According to r²SCAN, Hf2TiMoSi2(100) surface (No. 11) (13.8 Å thick film) has a calculated band gap of 0.00 eV.
According to r²SCAN, PbSnSe2(001) surface (No. 65) (15.1 Å thick film) has a calculated band gap of 0.50 eV.